DFT results

Formula, Symmetry, Functional, Result
C17H14N4OS, #2, HSE06, calculated minimum vertical gap between the valence and conduction bands 3.54 eV; calculated Eg^SOC 3.46 eV
CeNa2NpS4, #10, HSE06, calculated minimum vertical gap between the valence and conduction bands 2.09 eV
O3S, #14, HSE06, calculated minimum vertical gap between the valence and conduction bands 7.59 eV; calculated Eg^SOC 7.49 eV
AsBaIn, #156, HSE06, calculated minimum vertical gap between the valence and conduction bands 0.93 eV; calculated Eg^SOC 0.73 eV
F8RhSr2, #12, HSE06, calculated minimum vertical gap between the valence and conduction bands 2.32 eV
CaCl5Cs2Tl, #123, HSE06, calculated minimum vertical gap between the valence and conduction bands 4.58 eV; calculated Eg^SOC 4.29 eV; calculated smallest direct gap including spin–orbit coupling (SOC) 4.29 eV
O5OsP, #15, HSE06, calculated minimum vertical gap between the valence and conduction bands 1.98 eV
BiInSe5Sn2, #36, r2SCAN+rVV10, calculated minimum vertical gap between the valence and conduction bands 1.28 eV; calculated Eg^SOC 0.85 eV
LaPdBr, P-3m1, HSE06, calculated minimum vertical gap between the valence and conduction bands 1.10 eV; calculated Eg^SOC 1.00 eV
RbLiTeS3, Cmcm, HSE06, calculated minimum vertical gap between the valence and conduction bands 0.59 eV; calculated Eg^SOC 0.27 eV; calculated smallest direct gap including spin–orbit coupling (SOC) 0.54 eV
AgAuO2, #53, HSE06, calculated minimum vertical gap between the valence and conduction bands 1.98 eV; calculated Eg^SOC 1.59 eV; calculated smallest direct gap including spin–orbit coupling (SOC) 1.98 eV
C12H10Br4Hg2N4, #2, HSE06, calculated minimum vertical gap between the valence and conduction bands 2.85 eV; calculated Eg^SOC 2.70 eV; calculated smallest direct gap including spin–orbit coupling (SOC) 2.75 eV